[r2SCAN] C diffusion along the Cu(111)/Ti-terminated TiN(111) coincidence interface, matched at 4:3 surface cells, rotated by 30°, TiN strained by -2.4% and -2.4% (remark: this method missed its lab check; an idealized interface): segregation energy from the energetically most favorable site in bulk copper (negative if exothermic) = -2.34 eV